* the second intermediate in the aqueous cleavage of the Si-O bond of Si(OH)2F-OSi(OH)3 (a cluster model of SiO2) by H3PO4, no further explicit waters, etchant at 1 mol/L, associative path; at this point: adduct: B3LYP-D4/C-PCM distance between the central Si and the leaving O 2.045 Å
* the second transition state in the aqueous cleavage of the Si-O bond of Si(CH2CH2CF3)(CH3)2-OSiH3 (a cluster model of a silylated oxide or low-k film) by HF, 3 further explicit waters, etchant at 1 mol/L, associative path; at this point: Si-O breaks and 2 H transfers: B3LYP-D4/C-PCM distance between the central Si and the leaving O 1.874 Å, imag. freq. (abs. value) 499 cm-1